DFT results

Formula	Symmetry	System	Functional	Result	observed
Y6AsSe5	C2/m	-	GGA-PBEsol	enthalpy of formation -1.85 eV per atom	-
fergusonite YNbO4	C2/c	Se substituting for O (3-fold site), 1 in 16	GGA-PBEsol	calculated largest energy gap near the Fermi level 2.176 eV; calculated HOMO-LUMO gap 2.176 eV	undoped YNbO4 (C2/c): band gap 4.1 eV
SrMnSi(100) surface	P4/nmm	5.9 Å thick layer	HSE	net magnetic moment μ 1.00 μB per atom	-
HfPd₅In₄(101) surface	P4/mmm	9.7 Å thick layer	GGA-PBEsol	E_vac − EF 4.55 eV	-
H2InPO5	P-1	(100) surface, 10.4 Å film	GGA-PBEsol	electron affinity χ 4.91 eV	-
NaLiZnSe₂(010) surface	C2/m	8.1 Å thick layer	HSE	average nearest-neighbor distance 2.489 Å; height difference between the highest and lowest nuclei in the film 6.679 Å; smallest interatomic separation 2.347 Å	-
Rb4PtAs2	R-3m	(11-20) surface, 11.6 Å film	GGA-PBEsol	density of states within about 0.2 eV of the Fermi energy 0.961 states/eV per atom	-
Mg₂SiO₄ (magnesium orthosilicate)	Cmc2₁	molybdenum replacing silicon, on 1 of 6 sublattice sites	WC	calculated HOMO-LUMO gap 0.107 eV	-